RPBE on r2SCAN geometries gives vacancy-mediated migration of Sb in columbium carbide (Fm-3m, cubic) (on C's site, paired with a vacancy of C) (remark: the same calculation in r2SCAN missed its lab check; the ideal crystal is unstable in this method) an activation energy of diffusion at a fixed vacancy concentration of 2.94 eV.
RPBE on r2SCAN geometries predicts that vacancy-mediated migration of Zr in molybdenum monophosphide (P-6m2, hexagonal) (on Mo's site, paired with a vacancy of Mo) (remark: the same calculation in r2SCAN missed its lab check; a structure wasn't relaxed in its final electronic state) has an activation energy of diffusion at a fixed vacancy concentration of 3.81 eV.
r²SCAN gives vacancy-mediated migration of Na in Ti2AlC (P63/mmc, hexagonal) (on Al's site, paired with a vacancy of Al) (remark: this method missed its lab check; a structure wasn't relaxed in its final electronic state) an activation energy of diffusion at a fixed vacancy concentration of 0.75 eV.
optB86b-vdW on r2SCAN geometries predicts that Zr migration by the vacancy mechanism in MoC (P-6m2) (on Mo's site, paired with a vacancy of Mo) (remark: the same calculation in r2SCAN missed its lab check) has an activation energy of diffusion at a fixed vacancy concentration of 2.61 eV.
r²SCAN predicts that vacancy-mediated migration of Ni in zirconium(IV) carbide (Fm-3m, cubic) (on C's site, paired with a vacancy of C) (remark: this method missed its lab check) has an activation energy of diffusion at a fixed vacancy concentration of 2.54 eV.
PBEsol on r2SCAN geometries gives vacancy-mediated migration of Sn in Ni2Al3 (P-3m1, trigonal) (on Al's site, paired with a vacancy of Al) (remark: the same calculation in r2SCAN missed its lab check; an upper bound) an activation energy of diffusion at a fixed vacancy concentration of 0.51 eV.
r²SCAN predicts that vacancy-mediated migration of Zr in dititanium nitride (P42/mnm, tetragonal) (on Ti's site, paired with a vacancy of Ti) (remark: this method missed its lab check) has an activation energy of diffusion at a fixed vacancy concentration of 2.25 eV.
r²SCAN gives K migration by the vacancy mechanism in RuSi (Pm-3m) (on Ru's site, paired with a vacancy of Ru) (remark: this method missed its lab check; may not be converged with the cell's size; an upper bound) an activation energy of diffusion at a fixed vacancy concentration of 2.60 eV.
RPBE on r2SCAN geometries predicts that vacancy-mediated migration of Co in OsAl (Pm-3m, cubic) (on Al's site, paired with a vacancy of Al) (remark: the same calculation in r2SCAN missed its lab check; an upper bound) has an activation energy of diffusion at a fixed vacancy concentration of 3.45 eV.
optB86b-vdW on r2SCAN geometries gives Ga migration by the vacancy mechanism in TaN (P-6m2) (on N's site, paired with a vacancy of N) (remark: the same calculation in r2SCAN missed its lab check; may not be converged with the cell's size) an activation energy of diffusion at a fixed vacancy concentration of 3.04 eV.
optB86b-vdW on r2SCAN geometries gives Ge migration by the vacancy mechanism in NbSi2 (P6222) (on Si's site, paired with a vacancy of Si) (remark: the same calculation in r2SCAN missed its lab check) an activation energy of diffusion at a fixed vacancy concentration of 0.65 eV.
PBEsol on r2SCAN geometries predicts that vacancy-mediated migration of Fe in IrAl (Pm-3m, cubic) (on Al's site, paired with a vacancy of Al) (remark: the same calculation in r2SCAN missed its lab check) has an activation energy of diffusion at a fixed vacancy concentration of 2.87 eV.
PBEsol on r2SCAN geometries gives W migration by the vacancy mechanism in ScAl (Pm-3m) (starting from W on Sc's site and a vacancy of Sc, whose lowest pair has W moved to Al's site) (remark: the same calculation in r2SCAN missed its lab check) an activation energy of diffusion at a fixed vacancy concentration of 1.28 eV.
RPBE on r2SCAN geometries predicts that vacancy-mediated migration of Sn in platinum dialuminide (Fm-3m, cubic) (on Al's site, paired with a vacancy of Al) (remark: the same calculation in r2SCAN missed its lab check) has an activation energy of diffusion at a fixed vacancy concentration of 0.71 eV.
RPBE on r2SCAN geometries predicts that vacancy-mediated migration of vanadium in titanium trialuminide (I4/mmm, tetragonal) (starting from V on Al's site and a vacancy of Al, whose lowest pair has V moved to Ti's site) (remark: the same calculation in r2SCAN missed its lab check; a lower, disordered structure isn't counted; an upper bound) has an activation energy of diffusion at a fixed vacancy concentration of 0.96 eV.
r²SCAN gives vacancy-mediated migration of Ir in vanadium(III) nitride (P-6m2, hexagonal) (on N's site, paired with a vacancy of N) (remark: this method missed its lab check; may not be converged with the cell's size; an upper bound) an activation energy of diffusion at a fixed vacancy concentration of 2.32 eV.
RPBE on r2SCAN geometries gives vacancy-mediated migration of Re in niobium diboride (P6/mmm, hexagonal) (on Nb's site, paired with a vacancy of Nb) (remark: the same calculation in r2SCAN missed its lab check) an activation energy of diffusion at a fixed vacancy concentration of 4.77 eV.
PBEsol on r2SCAN geometries predicts that vacancy-mediated migration of Al in dinickel silicide (Pnma, orthorhombic) (on Ni's site, paired with a vacancy of Ni, axes b < a < c) (remark: the same calculation in r2SCAN missed its lab check) has an activation energy of diffusion at a fixed vacancy concentration of 1.18 eV.
r²SCAN gives Na migration by the vacancy mechanism in RhSi (Pnma) (on Si's site, paired with a vacancy of Si, axes b < a < c) (remark: this method missed its lab check) an activation energy of diffusion at a fixed vacancy concentration of 0.64 eV.
r²SCAN predicts that Ge migration by the vacancy mechanism in WSi2 (I4/mmm) (on Si's site, paired with a vacancy of Si) (remark: this method missed its lab check; may not be converged with the cell's size) has an activation energy of diffusion at a fixed vacancy concentration of 0.59 eV.
r²SCAN predicts that vacancy-mediated migration of Cr in tantalum disilicide (P6222, hexagonal) (on Ta's site, paired with a vacancy of Ta) (remark: this method missed its lab check; an upper bound; a lower path may be missing) has an activation energy of diffusion at a fixed vacancy concentration of 5.45 eV.
r²SCAN gives vacancy-mediated migration of Be in niobium(III) nitride (P-6m2, hexagonal) (on Nb's site, paired with a vacancy of Nb) (remark: this method missed its lab check) an activation energy of diffusion at a fixed vacancy concentration of 1.38 eV.
RPBE on r2SCAN geometries predicts that vacancy-mediated migration of Bi in tantalum(IV) carbide (Fm-3m, cubic) (on C's site, paired with a vacancy of C) (remark: the same calculation in r2SCAN missed its lab check; may not be converged with the cell's size) has an activation energy of diffusion at a fixed vacancy concentration of 3.22 eV.
RPBE on r2SCAN geometries gives vacancy-mediated migration of Nb in titanium carbosilicide (P63/mmc, hexagonal) (on Si's site, paired with a vacancy of Si) (remark: the same calculation in r2SCAN missed its lab check) an activation energy of diffusion at a fixed vacancy concentration of 1.05 eV.
optB86b-vdW on r2SCAN geometries predicts that vacancy-mediated migration of Na in trimolybdenum silicide (Pm-3n, cubic) (on Mo's site, paired with a vacancy of Mo) (remark: the same calculation in r2SCAN missed its lab check) has an activation energy of diffusion at a fixed vacancy concentration of 2.37 eV.
r²SCAN gives vacancy-mediated migration of Na in nickel disilicide (Fm-3m, cubic) (on Si's site, paired with a vacancy of Si) (remark: this method missed its lab check) an activation energy of diffusion at a fixed vacancy concentration of 1.42 eV.
r²SCAN gives vacancy-mediated migration of Ir in titanium(III) nitride (Fm-3m, cubic) (on N's site, paired with a vacancy of N) (remark: this method missed its lab check) an activation energy of diffusion at a fixed vacancy concentration of 3.18 eV.
optB86b-vdW on r2SCAN geometries predicts that Ca migration by the vacancy mechanism in Nb4N3 (I4/mmm) (on Nb's site, paired with a vacancy of Nb) (remark: the same calculation in r2SCAN missed its lab check) has an activation energy of diffusion at a fixed vacancy concentration of 3.34 eV.
PBEsol on r2SCAN geometries gives vacancy-mediated migration of Pt in Ru2Al3 (I4/mmm, tetragonal) (starting from Pt on Al's site and a vacancy of Al, whose lowest pair has Pt moved to Ru's site) (remark: the same calculation in r2SCAN missed its lab check; an upper bound) an activation energy of diffusion at a fixed vacancy concentration of 0.71 eV.
RPBE on r2SCAN geometries predicts that vacancy-mediated migration of Ga in titanium disilicide (Cmcm, orthorhombic) (on Si's site, paired with a vacancy of Si, axes a < c < b) (remark: the same calculation in r2SCAN missed its lab check) has an activation energy of diffusion at a fixed vacancy concentration of 0.76 eV.
RPBE on r2SCAN geometries predicts that Nb migration by the vacancy mechanism in MoSi2 (I4/mmm) (on Mo's site, paired with a vacancy of Mo) (remark: the same calculation in r2SCAN missed its lab check; may not be converged with the cell's size; a structure wasn't relaxed in its final electronic state; an upper bound) has an activation energy of diffusion at a fixed vacancy concentration of 5.83 eV.
RPBE on r2SCAN geometries gives N-vacancy-assisted migration of N-site Sb in TiAlN2 (I41/amd, tetragonal) (an ordered alloy) (remark: the same calculation in r2SCAN missed its lab check) an activation energy of diffusion at a fixed vacancy concentration of 2.24 eV.